DFT results

At the r2SCAN-D4//PBE0-D3(BJ) level, gaseous NbBr5 (10 Pa in 100 Pa N2) (remark: not checked against measurements) shows a log10 of the equilibrium share of formula units existing as monomer at 100 °C of 0.0, a log10 of the equilibrium share of formula units existing as monomer at 200 °C of 0.0, a log10 of the equilibrium share of formula units existing as monomer at 300 °C of 0.0 and a log10 of the equilibrium share of formula units existing as monomer at 400 °C of 0.0.
At the scalar-relativistic PBE0 level, an isolated pair of neutral Ru and Re atoms (lowest electronic state found, classical scattering by the repulsive part of the potential, by centre-of-mass energy) (remark: not checked against measurements) shows a σm at 100 eV of 4.72 Å², a σm at 300 eV of 3.25 Å², a σm at 1000 eV of 1.95 Å² and a σm at 3000 eV of 1.10 Å².